First-principles data

[r²SCAN] ZrPd2Cu (space group I4/mmm): volume = 15.5 Å³/atom